Calculated properties

## Mg₄AsBr₄Cl (P6̄)
LDA results
enthalpy of mixing ΔH_mix from the P6̄2m end members Mg₄AsCl₅ and Mg₄AsBr₅: -4.435 meV/atom
harmonic mean of the directional hole effective masses: 1.775 m_e
G_Hill: 9.48 GPa
Young's modulus (Voigt–Reuss–Hill average): 26.23 GPa
highest zone-center phonon frequency of the computed cell: 333.7 1/cm
polycrystalline Poisson's ratio ν (Hill average): 0.384